First-principles data

Compound; Case; Theory; Remark; Lower bound on log10 S at 400 °C (S being the uptake rate on bare Si divided by that on dried SiO₂); Lower bound on log10 S at 500 °C (S being the uptake rate on bare Si divided by that on dried SiO₂); Lower bound on log10 S at 600 °C (S being the uptake rate on bare Si divided by that on dried SiO₂); log10 relative uptake rate on bare Si vs. dried SiO₂ at 400 °C (upper limit); log10 relative uptake rate on bare Si vs. dried SiO₂ at 500 °C (upper limit); log10 relative uptake rate on bare Si vs. dried SiO₂ at 600 °C (upper limit)
bare Si(100), with buckled dimers (p(2×2)) versus dried amorphous SiO2, with strained, exposed Si and 1.4 free OH per nm²; initial uptake of SiH4 with no inhibitor, precursor supplied at 10 Pa; transition-state theory on optB88-vdW//r2SCAN+rVV10 (no better than guessing on published processes); "r2SCAN+rVV10 missed its lab check on sticking probabilities; first steps on ideal surfaces, not a film's selectivity; one patch of a glass that a learned potential made; the limits are for a further step that takes 1 s or no time; the slab has a lower form; this approach missed its lab check on selectivity"; 1.3; 1.1; 0.0; 2.9; 4.1; 5.3